O6ScTaV (P4_2nm)
functional: r2SCAN+U shifted to the HSE06 gap
direct absorption onset at α = 1 μm⁻¹: 2.82 eV
computed absorption edge offset above Eg: 0.04 eV
direct absorption onset at α = 10 μm⁻¹: 4.07 eV
direct contribution to the absorption coefficient at 589 nm: 0.00 per μm
ideal solar cell efficiency for a 0.5 μm thick absorber with direct absorption only: 6.1 %

Ni9VZn2 (P4/mmm)
functional: r2SCAN
density of states at the Fermi energy: 0.55 per eV per atom

Ge2RhYZn (I-4m2)
functional: r2SCAN
average Bader volume of Y: 15.8 Å³
average Bader volume of Rh: 20.0 Å³
average Bader volume of Zn: 13.1 Å³
average Bader volume of Ge: 19.4 Å³

LaPd2Sc (P4/mmm)
functional: r2SCAN
small-sphere absorption in water over the 400–700 nm range: 23 μm²/μm³
small-sphere absorption in water over the 700–1350 nm range: 7.1 μm²/μm³

FrBCl4 (Pmn21)
functional: r2SCAN + SOC
hole-band spin splitting: 28 meV
conduction-band spin splitting Δc: 0.00 meV

C12H12F6N2O4Si (P2_1/c)
functional: r2SCAN+rVV10
first-neighbor distance r(Si–F): 1.68 angstrom

NiRuTe4 (P2_1/c)
functional: r2SCAN
plasma frequency ωp: 0.69 eV
vF,rms: 2.16 ×10⁵ m/s
ρλ: 274 ×10⁻¹⁶ Ω m²
minimum unscreened plasma frequency: 0.69 eV
ωp,max: 0.71 eV
figure of merit ρλ along the optimal transport axis: 245 ×10⁻¹⁶ Ω m²

Hf2IrMn (P4/mmm)
functional: r2SCAN
Bader partial charge averaged over Hf sites: 1.46 e
Bader partial charge averaged over Mn sites: -1.09 e
Bader partial charge averaged over Ir sites: -1.83 e

MgMo2O2(PO4)2 (P1)
functional: r2SCAN+U
mean atomic volume: 12.3 A^3/atom

Al2GaRu3 (Cmmm)
functional: r2SCAN
worst-axis ρ0λ: 6.98 ×10⁻¹⁶ Ω m²

α-manganese molybdate
functional: r2SCAN+U
ΔE to next VB (same spin): 0.06 eV

Er3FeGe3 (Cmcm)
functional: r2SCAN
principal EFG component Vzz at the Fe site: 4.95 ×10²¹ V/m²
asymmetry parameter of the electric field gradient at Fe: 0.51

Hf6PtSe2 (P-62m)
functional: r2SCAN
Fermi-level DOS including spin-orbit effects: 0.44 per eV per atom

Ca3P2Pd4Sn2 (P-3m1)
functional: r2SCAN
average Bader volume of Ca: 12.9 Å³
average Bader volume of Pd: 23.0 Å³
average Bader volume of Sn: 23.6 Å³
average Bader volume of P: 23.0 Å³

Co2Fe (Cmcm)
functional: r2SCAN
density of states at the Fermi energy: 0.69 per eV per atom

RbScP2S7 (C2)
functional: HSE06
computed direct gap Eg^dir: 3.12 eV
computed band-gap energy (incl. SOC): 3.12 eV

Ni4ZnN (C2/c)
functional: r2SCAN
imaginary dielectric function ε2 (interband only) at 3 eV: 12
imaginary dielectric function ε2 (interband only) at 5 eV: 6.8

AmLiO6Ti2 (Pmc2_1)
functional: r2SCAN
magnetic moment: 0.00 Bohr magnetons per atom

DySe4U (C2/m)
functional: r2SCAN+rVV10 shifted to the HSE06 gap
remark: 4f levels left out
computed absorption edge offset above Eg: 0.16 eV
direct absorption onset at α = 10 μm⁻¹: 2.28 eV
direct contribution to the absorption coefficient at 589 nm: 4.9 per μm
ideal solar cell efficiency for a 0.5 μm thick absorber with direct absorption only: 23.5 %

GeRh3Sr2 (R-3m)
functional: r2SCAN
imaginary dielectric function ε2 (interband only) at 0.5 eV: 38
imaginary dielectric function ε2 (interband only) at 0.75 eV: 39
imaginary dielectric function ε2 (interband only) at 1 eV: 27
imaginary dielectric function ε2 (interband only) at 1.25 eV: 30
imaginary dielectric function ε2 (interband only) at 1.5 eV: 31
imaginary dielectric function ε2 (interband only) at 2 eV: 19

SrIr (P63/mmc)
functional: r2SCAN
plasma frequency ωp: 5.38 eV
vF,rms: 10.7 ×10⁵ m/s
ρλ: 19.1 ×10⁻¹⁶ Ω m²
minimum unscreened plasma frequency: 1.61 eV
ωp,max: 9.03 eV
figure of merit ρλ along the optimal transport axis: 7.05 ×10⁻¹⁶ Ω m²

RbTlCu2Cl4 (I222)
functional: r2SCAN+rVV10
effective mass of electrons along the crystallographic c axis: 2.2 mₑ
electron effective mass along [100]: 3.0 mₑ
me*[010]: 3.2 mₑ

Mn4Zn5 (I4/mmm)
functional: r2SCAN
bulk modulus: 88 GPa

CuRh3Y2 (R-3m)
functional: r2SCAN
density of states at the Fermi energy: 0.76 per eV per atom

Pb(OH)Cl (C2/m)
functional: r2SCAN+rVV10
∂Eg/∂p: -32.7 meV/GPa
computed band gap volume deformation potential: 1.21 eV
computed dE_g^dir/d ln V: 1.20 eV
bulk modulus B: 36.8 GPa

SrNi2Sn2O7 (I4/mmm)
functional: r2SCAN+U
mean atomic volume: 11.9 A^3/atom

beta-IrTi (Pm-3m)
functional: r2SCAN
color coordinate L*: 75
a* value: -2
CIE 1976 b* coordinate: 0.00
CIE 1976 a,b chroma: 2

Au4Pd5 (C2/m)
functional: r2SCAN
E_f: -0.09 eV per atom

Fe2GdO5Ra (P4/mmm)
functional: r2SCAN+U shifted to the HSE06 gap
direct absorption onset at α = 10 μm⁻¹: 1.53 eV
ideal solar cell efficiency for a 0.5 μm thick absorber with direct absorption only: 30.1 %

AgLa2Rh2 (P4/mbm)
functional: r2SCAN
450 nm reflectance: 53 %
550 nm reflectance: 55 %
633 nm reflectance: 57 %
650 nm reflectance: 57 %

TaPd3Au2 (Cmmm)
functional: r2SCAN
elastic stiffness C11: 259 GPa
elastic stiffness C12: 153 GPa
elastic stiffness C13: 161 GPa
elastic stiffness C22: 251 GPa
elastic stiffness C23: 162 GPa
elastic stiffness C33: 269 GPa

CoGeS (P21)
functional: r2SCAN
electron m* at 6° relative to [101]: 1.1 mₑ
electron m* at 5° relative to [10−1]: 2.0 mₑ
me*[010]: 4.0 mₑ